Calculated properties

HSE06 hybrid DFT predicts that α-GeTe [R3m] has a calculated smallest direct gap of 1.031 eV.

rSCAN predicts that CuAgGa$_{4}$As$_{2}$Te$_{4}$ [C222] (remark: doubtful: it includes the strain energy of another functional's geometry) has an energy of mixing from CuGa2AsTe2 and AgGa2AsTe2 in the I-4m2 structure of 7.219 meV/atom.

r2SCAN meta-GGA predicts that ScLu$_{2}$AlO$_{6}$ [C2/m] has a mean electron mass of 0.62 m_e.

PET-MAD-S 1.6 (machine-learned potential) predicts that Nb$_{4}$Co$_{3}$Ir [I4/mmm] (-3% [110] uniaxial strain) (remark: without LO-TO splitting) has a top optical phonon of 285 cm-1.